| compound | symmetry | case | theory | remark | result | experiment |
|---|---|---|---|---|---|---|
| orthorhombic Mg₂ZnO₃ | Immm | - | PBEsol | - | volume 9.5 Å³ per atom | - |
| Ni₂GeSi | - | (100)-oriented film, with a thickness of about 9 Å | PBEsol | - | lattice constant a 4.527 Å; lattice constant b 4.601 Å; mean distance to the nearest neighbour 2.330 Å; height between the outermost atoms 8.052 Å | - |
| orthorhombic CsBaI₃ | Pnma | (010) surface plane, thickness t = 5.2 Å | r2SCAN | - | electron affinity 1.92 eV | - |
| trigonal Na₅Li | P3̄m1 | - | PBEsol | - | density of states within about 0.4 eV of the Fermi level 0.472 states/eV per atom; Drude plasma energy (mean over directions) 5.798 eV; Drude plasma energy (in the basal plane) 5.875 eV; Drude plasma energy (along c) 5.643 eV; resistivity times mean free path, ρλ (mean over directions) 14.05 10⁻¹⁶ Ω m²; resistivity times mean free path, ρλ (in the basal plane) 13.74 10⁻¹⁶ Ω m² | - |
| 2H-SnS₂ | - | 2D slab, 2 ML | rev-vdW-DF2 | - | electron affinity 5.44 eV | SnS2 (P-3m1): electron affinity 4.16 eV (single crystal, 300 K, slight surface contamination, possible band bending, XPS and IPES) |
| 3C-SiC | - | N_C, 1 out of 27 | PET-OMat-S (machine-learned potential) | - | substitution energy -1.41 eV | - |
| monoclinic HfZrO₄ | P2₁ | (100) surface plane, thickness t = 5.1 Å | WC | doubtful: it includes the strain energy of another functional's geometry | surface energy 1.59 J/m² | - |
| monoclinic SiGe₂N₄ | P2₁/m | (010) surface plane, thickness t = 7.6 Å | MS2 | - | electron affinity 4.86 eV | - |
| MgP2TiS6 | C2 | sheet, 1 layer | HSE06 | not the ground state | net magnetic moment 0.20 μB per atom | - |
| tetragonal Sc₃InAlN₅ | I4mm | (110) surface plane, thickness t = 6.7 Å | LDA | - | ionization potential 4.22 eV | - |
| Fe3Co | Cmmm | - | PBE | - | volume 11.5 Å³ per atom | - |
| orthorhombic ZrPtSi₂ | Pmn2₁ | - | r2SCAN | - | density of states within about 0.4 eV of the Fermi level 0.307 states/eV per atom | - |
| monoclinic Na₃AgSb₄Se₇S | Cm | - | PW91 | doubtful: it includes the strain energy of another functional's geometry | energy of mixing from Ag4Sb4Se7S and Na4Sb4Se7S in the R3m structure 1.793 meV/atom | - |
| layered hexagonal AlN | - | (0001) surface plane, thickness t = 8.4 Å | PBE | - | surface energy 0.78 J/m² | - |
| S-phase MgCuAl₂ | - | - | r2SCAN+rVV10 | - | density of states within about 0.4 eV of the Fermi level 0.254 states/eV per atom | - |
| tetragonal Hf₂PtCu | P4/mmm | (110) surface plane, thickness t = 4.7 Å | RPBE | - | density of states within about 0.2 eV of the Fermi level 1.332 states/eV per atom | - |